First-principles data

HSE06 run on 4H-SiC [P63mc], Ga on Si's site next to Si on C's site, 4H polytype, charge 0, spin 1/2, on the hexagonal site of Si and the quasi-cubic site of C, about Cs symmetry, nucleus: C with 4 Si at 1.87 to 1.90 Å, 3.11 Å from the atom with the most spin, mean of 2 alike finished: ¹³C hyperfine tensor eigenvalue with the smallest absolute value = 4.92 MHz, middle principal component of the carbon-13 HFC tensor (ordered by magnitude) = 5.21 MHz, largest-magnitude principal value of the ¹³C hyperfine tensor = 20.4 MHz, core polarisation term of the ¹³C isotropic HFCC = -5.69 MHz
HSE06 run on diamond (C), beryllium-arsenic pair (Be_C–As_C), charge 0, spin 1/2, about C3v symmetry, nucleus: C with 4 C at 1.53 to 1.54 Å, 4.91 Å from the atom with the most spin, mean of 3 alike finished: ¹³C hyperfine tensor eigenvalue with the smallest absolute value = 11.6 MHz, middle principal component of the carbon-13 HFC tensor (ordered by magnitude) = 11.8 MHz, largest-magnitude principal value of the ¹³C hyperfine tensor = 18.3 MHz, core polarisation term of the ¹³C isotropic HFCC = -1.82 MHz